compound  symmetry  case  functional  remark  result  lab value
monoclinic Y2I3  C2/m, no. 12  neutral yttrium monovacancy (9-fold site), supercell of 30 atoms  MS0  -  net spin moment of the cell 3 μB; largest spin moment on one atom 0.558 μB  -
PbSnSTe  P21/m  (010) surface, 6.5 Å film  HSE12  -  electron affinity 3.8 eV  -
2H-tantalum(IV) selenide  -  magnesium at the tantalum position, site fraction 1/8  r2SCAN+D3(BJ)  -  lattice constant a 3.469 Å; lattice constant c 13.02 Å; mean distance from the doped site to its 6 nearest neighbours 2.678 Å; change in volume per atom 1.732 %  -
hexagonal WNbTiN3  P-6, no. 174  neutral titanium monovacancy, supercell of 36 atoms  HSE  doubtful: the average over energy may be far from the value at the Fermi level itself, and can even change the other way  density of states within about 0.4 eV of the Fermi level 0.093 states/eV per atom  -
tetragonal ordered Mo0.5W0.5Fe3Si2  I4/mmm, no. 139  -  SevenNet-l3i5 (machine-learned potential)  -  transverse speed of sound in a polycrystal 2.955 km/s; elastic Debye temperature 434.3 K  -
tetragonal CCOC (100)  I4/mmm, no. 139  7.6 Å slab  GGA-PBEsol  -  density of states within about 0.2 eV of the Fermi level 0.369 states/eV per atom  -
rhombohedral ordered Si3.5Ge1.5C2  R3, no. 146  nitrogen at the carbon position (site 2 of 2), 25% N doping  GGA-PBEsol  -  theoretical widest gap near the Fermi level 0.488 eV; theoretical gap between filled and empty levels 0.000 eV  -
orthorhombic TiCs2P2  Ibam, no. 72  vanadium at the titanium position, site fraction 1/6  GGA-PBEsol  -  net spin moment of the cell 1 μB; largest spin moment on one atom 0.552 μB  -
tetragonal Al5FeMn4 (110)  P4/mmm, no. 123  7.9 Å slab  HSE  -  theoretical band gap 0.0 eV  -
tetragonal InTi8 (100)  I4/mmm, no. 139  13.3 Å slab  r²SCAN  -  work function 3.2 eV  -
tetragonal Ac3O4I  P4/mmm, no. 123  tellurium at the iodine position, site fraction 1/4  GGA-PBEsol  -  substitution energy 2.2 eV  -
MgPb2S3  Immm  -  r²SCAN  -  volume 24 Å³/atom  -
hexagonal germanium(IV) oxide  -  -  HSEsol  -  theoretical band gap 5.3 eV  band gap = 6.6 eV (hexagonal, quartz type)
monoclinic PtHf2Se3Te3  Cm, no. 8  -  HSE06+D3  -  volume 27 Å³/atom  -
hexagonal Au2Nb (11-20)  P6/mmm, no. 191  11.6 Å slab  HISS  -  work function 5.1 eV  -
Sc5IrNi4  P4/mmm  -  r2SCAN+rVV10  -  energy of formation -0.6 eV/atom  -